DFT results

With RPBE//r²SCAN+rVV10, we obtain for the reaction Hf-N-H* + BCl3 → Hf-N-BCl2* + HCl (next cycle's ligand exchange; following N-H* + HfCl4 → N-HfCl3* + HCl and then N-HfCl3* + NH3 → N-HfCl2(NH2)* + HCl and then N-HfCl2(NH2)* + NH3 → N-HfCl(NH2)2* + HCl and then N-HfCl(NH2)2* + NH3 → N-Hf(NH2)3* + HCl; the grafted Hf is bonded to one N and two NH2 of the surface) on (0001) surface of β-Si3N4 covered by 6.0 NH2 and 6.0 NH per nm² (1.50 nm² cell) (remark: r2SCAN+rVV10 missed its lab check on barriers) an activation barrier (from an intermediate) of 0.79 eV, a transition-state energy (relative to the separated reactants) of -0.72 eV, a reverse barrier (from an intermediate) of 1.25 eV and an overall barrier (largest rise from any state to a later one, desorption included) of 0.89 eV.
With r²SCAN+rVV10, we obtain for the etch step (*O)SnF3 + HCl(g) → *OH + SnClF3(g) (HCl breaking the last Sn-O back bond; once the site has reacted with 2 HF; Sn in place of the reacting Si atom; the site also has a dative bond to *OH) on OH-terminated SiO2(101) (α-cristobalite, single silanols, 4.9 OH nm⁻²) (1.63 nm² cell) (remark: this method missed its lab check on barriers; the products lie above the transition state; the saddle covers only part of the step) an activation barrier (from the adsorbed state) of 0.71 eV, a transition-state energy (relative to the separated reactants) of 0.25 eV and an overall barrier (largest rise from any state to a later one, desorption included) of 1.24 eV.
With RPBE//r²SCAN+rVV10, we obtain for the reaction CH3(g) + H* → CH4(g) (abstraction by a radical) at a surface Si atom on H-terminated Si(110) (1.25 nm² cell) (remark: r2SCAN+rVV10 missed its lab check on barriers) an activation barrier (from the adsorbed state) of 0.05 eV, a transition-state energy (relative to the separated reactants) of 0.11 eV, a reverse barrier (from the adsorbed products) of 1.37 eV and an overall barrier (largest rise from any state to a later one, desorption included) of 0.11 eV.
With RPBE//r²SCAN+rVV10, we obtain for the ligand transfer F* + Al(CH3)3 → CH3* + AlF(CH3)2, which hands CH3 to a top Al atom (originally bonded to 3 O and 3 F) on surface-fluorinated α-Al2O3(0001), 15.3 F nm⁻² (1.37 nm² cell) (remark: r2SCAN+rVV10 missed its lab check on barriers; a surface atom is also pulled from its site) an activation barrier (from the adsorbed state) of 1.63 eV, a transition-state energy (relative to the separated reactants) of 1.87 eV and a reverse barrier (from the adsorbed products) of 1.26 eV.
Calculations on the reaction SiH3CH3(g) + H* → SiH2CH3* + H2(g) (exchange with a surface group; the two bonds swap partners) at a surface Ge atom next to Si on H-covered Si(001)-2×1 (2.36 nm² cell) with RPBE//r²SCAN+rVV10 (remark: not checked against measurements) yield an activation barrier (from the adsorbed state) of 1.94 eV, a transition-state energy (relative to the separated reactants) of 2.15 eV and an overall barrier (largest rise from any state to a later one, desorption included) of 2.15 eV.
With r²SCAN+rVV10, we obtain for the ligand transfer F* + AlH(CH3)2 → H* + AlF(CH3)2, which hands H to a top Ga atom (originally bonded to 3 F and 2 O) on fluorinated β-Ga2O3(010), with 11.6 F per nm² (1.37 nm² cell) (remark: this method missed its lab check on barriers; a lower path may exist; the surface is metastable, as it has a lower form) an activation barrier (from the adsorbed state) of 0.51 eV, a transition-state energy (relative to the separated reactants) of -2.34 eV, a reverse barrier (from the adsorbed products) of 0.17 eV and an overall barrier (largest rise from any state to a later one, desorption included) of 1.80 eV.
Calculations on the etch step (*C)3SiH + NF2(g) → (*C)3Si• + NHF2(g) (NF2• taking H) on (0001) face of 4H-SiC with one hydrogen atom bonded to every surface silicon atom (0.98 nm² cell) with HSE06-D3(BJ)//r²SCAN+rVV10 with a ωB97M-V cluster correction (remark: r2SCAN+rVV10 missed its lab check on barriers; on the hexagonally stacked one of this polytype's two terraces; semilocal DFT tends to lower or remove radicals' barriers) yield an activation barrier (from the adsorbed state) of 0.98 eV, a transition-state energy (relative to the separated reactants) of 0.88 eV, a reverse barrier (from the adsorbed products) of 0.29 eV and an overall barrier (largest rise from any state to a later one, desorption included) of 0.98 eV.
With r²SCAN+rVV10, we obtain for the reaction N-H* + MoO2Cl2 → N-MoO2Cl* + HCl (first ligand exchange) on aminated monoclinic HfO2(001), with 3.8 bridging NH2 and 3.8 bridging OH per nm² (1.06 nm² cell) (remark: this method missed its lab check on barriers; a higher saddle may lie on the way; a lower path may exist) an activation barrier (from the adsorbed state) of 1.63 eV, a transition-state energy (relative to the separated reactants) of -0.29 eV, a reverse barrier (from an intermediate) of 0.95 eV and an overall barrier (largest rise from any state to a later one, desorption included) of 2.11 eV.
Calculations on the etch step (*Ge)2(*GeF)GeF → the surface without it + GeF2(g) (GeF2 leaving, with its neighbour's F; once the site has reacted with 1 F2) on clean Ge(100)-p(2×2) with buckled dimers (1.28 nm² cell) with HSE06-D3(BJ)//r²SCAN+rVV10 (remark: r2SCAN+rVV10 missed its lab check on barriers; a lower path may exist; a structure isn't fully relaxed; for the first to leave a perfect terrace; it's only for a move to another site; its electronic state is in doubt; the saddle may be that of another motion) yield an activation barrier of 2.36 eV and a reverse barrier (from an intermediate) of 0.38 eV.